DFT results

When CHCHCHCHC(CH)O* on Ir(211) is calculated with rev-vdW-DF2, the smallest bond length between C of the adsorbate and Ir of the surface is 2.00 Å, the smallest bond length between O of the adsorbate and Ir of the surface is 2.11 Å, the max. C-C bond length (adsorbate) is 1.47 Å and the intra-adsorbate C–O bond length is 1.28 Å.

When the CHCHCH adsorbate on the Al/Ir-terminated IrAl(110) facet is calculated with rev-vdW-DF2, the smallest bond length between C of the adsorbate and Ir of the surface is 2.00 Å, the intra-adsorbate C–H bond length is 1.10 Å and the carbon–carbon bond length in the adsorbate is 1.40 Å.

We ran rev-vdW-DF2 on CH3NCH adsorbed on Si-terminated IrSi(011) (axes b < a < c) and found that its smallest bond length between C of the adsorbate and Ir of the surface is 2.00 Å, its smallest bond length between C of the adsorbate and Si of the surface is 2.43 Å, its smallest bond length between N of the adsorbate and Si of the surface is 1.84 Å, its intra-adsorbate C–H bond length is 1.10 Å and its longest C–N bond in the adsorbed species is 1.45 Å.